DFT results

| Compound | Case | Theory | Remark | Reactive chemisorption energy, gas-phase reference (negative = exothermic) [eV] |
|---|---|---|---|---|
| OH adsorbed on GaN(0001) with 3/4 ML Cl (three Cl per four top Ga atoms) | coverage 0.95 per nm², reacted: its O on 2 Ga, Cl came loose from the slab, and in the surface 3 Ga-Cl bonds opened | RPBE-D3//r²SCAN+rVV10 | not checked against measurements; the slab has an unscreened polarization field; other products may be lower | -1.68 |
| Sn(NMe2)4 adsorbed on aminated monoclinic HfO2(001), with 3.8 bridging NH2 and 3.8 bridging OH per nm² | coverage 0.95 per nm², reacted: SnC8H25N4 (with H from the surface, on Hf and N) | HSE06-D3//r²SCAN+rVV10 | not checked against measurements; the surface is metastable, as it has a lower form; other products may be lower | -1.51 |
| GaMe3 adsorbed on fluorinated α-Al2O3(0001), with 5.1 terminal F and 5.1 bridging F per nm² | coverage 0.73 per nm², reacted: split into GaC2H6 (on F) and CH3 (on Al), 1 Ga-C bond opened | RPBE-D3//r²SCAN+rVV10 | not checked against measurements; other products may be lower | -1.47 |
| H₂O₂ + clean bixbyite Y₂O₃(111) system | coverage 0.52 per nm², reacted: split into O2H (on Y) and H (on O), 1 O-H bond opened | r²SCAN+rVV10 | other products may be lower | -2.91 |
| TaCl₅ on unpassivated AlN(101̄0) | coverage 1.08 per nm², reacted: split into TaCl4 (on Al and N) and Cl (on Al), 1 Ta-Cl bond opened | HSE06-D3//r²SCAN+rVV10 | not checked against measurements; other products may be lower | -6.56 |
| F₂ adsorbed on the clean Pd(111) surface | coverage 0.95 per nm², reacted: split into 2 × F (on Pd), 1 F-F bond opened | rev-vdW-DF2 | the same calculation in r2SCAN+rVV10 missed its lab check | -4.33 |